Simulation summary

Task: estimate the r2SCAN result for Cd3SnS3Se (P4/mmm).
Answer: formation enthalpy -0.60 eV/atom